{"formula": "Cs2La2SnPbF12", "sg": "P3", "xc": "PBEsol", "E_f [eV atom⁻¹]": -3.23}
{"formula": "Cr12AlGaGe2", "sg": "Fm-3", "xc": "PBEsol", "E_f [eV atom⁻¹]": -0.13}
{"formula": "WCoPt", "sg": "Imm2, #44", "xc": "r²SCAN-L", "remark": "doubtful: it includes the strain energy of another functional's geometry", "E_f [eV atom⁻¹]": -0.07}
{"formula": "Ba2GeO4", "sg": "P21/m", "xc": "LAK", "remark": "doubtful: it includes the strain energy of another functional's geometry", "E_f [eV atom⁻¹]": -2.71}
{"formula": "HfSnSSe3", "sg": "Pm, #6", "xc": "rVV10", "E_f [eV atom⁻¹]": -0.83}
{"formula": "Zr6C3N2", "sg": "C2/m, #12", "xc": "HSE06", "remark": "doubtful: it includes the strain energy of another functional's geometry", "E_f [eV atom⁻¹]": -1.35}
{"formula": "Ta2NbCo2Cu", "sg": "I4/mmm", "xc": "MACE-MPA-0 (machine-learned potential)", "E_f [eV atom⁻¹]": -0.05}
{"formula": "GeSbTe3", "sg": "P21/m, #11", "xc": "r²SCAN+rVV10", "E_f [eV atom⁻¹]": -0.06}
{"formula": "In2PSb", "sg": "P21/m, #11", "xc": "r2SCAN", "E_f [eV atom⁻¹]": 0.07}
{"formula": "InAl3GaSb5", "sg": "Cm, #8", "xc": "PBEsol", "E_f [eV atom⁻¹]": -0.10}
{"formula": "V3W3Mo2", "sg": "Immm", "xc": "r²SCAN-L", "remark": "doubtful: it includes the strain energy of another functional's geometry", "E_f [eV atom⁻¹]": -0.09}
{"formula": "RbO3", "sg": "P21/c, #14", "xc": "SevenNet-0 (machine-learned potential)", "E_f [eV atom⁻¹]": -0.67}
{"formula": "CsK2CdF5", "sg": "Immm, #71", "xc": "PBEsol", "E_f [eV atom⁻¹]": -2.56}
{"formula": "SrY4Rh5", "sg": "P4/mmm, #123", "xc": "r²SCAN+SOC", "remark": "doubtful: it includes the strain energy of another functional's geometry", "E_f [eV atom⁻¹]": -0.74}
{"formula": "CuInSTe", "sg": "Cc, #9", "xc": "r2SCAN", "E_f [eV atom⁻¹]": -0.49}
{"formula": "ZrAlNb2C3", "sg": "Cm", "xc": "PET-OMAD-S (machine-learned potential)", "E_f [eV atom⁻¹]": -0.38}
{"formula": "ZrTi2Pt4Si4", "sg": "Imm2", "xc": "HSE06", "E_f [eV atom⁻¹]": -1.03}
{"formula": "CoAgCu4", "sg": "P4mm", "xc": "r²SCAN+rVV10", "E_f [eV atom⁻¹]": 0.13}
{"formula": "Hf2TiGe2", "sg": "C2/m, #12", "xc": "r2SCAN", "E_f [eV atom⁻¹]": -0.62}
{"formula": "BaLaS2F", "sg": "P4/nmm", "xc": "r2SCAN", "E_f [eV atom⁻¹]": -2.96}
{"formula": "Zr6C2N", "sg": "P42/mnm", "xc": "PBEsol", "E_f [eV atom⁻¹]": -0.90}
{"formula": "KHfO3", "sg": "C2/m, #12", "xc": "PBEsol", "E_f [eV atom⁻¹]": -2.59}
{"formula": "SrAlGaS4", "sg": "I222, #23", "xc": "LDA", "E_f [eV atom⁻¹]": -1.42}
{"formula": "RhSn2", "sg": "Fm-3m, #225", "xc": "PBEsol", "E_f [eV atom⁻¹]": -0.45}